* Y4GeBiSe2 in Imma, at 0.5 GPa: DFT-PBEsol volume 25.2 Å³ per atom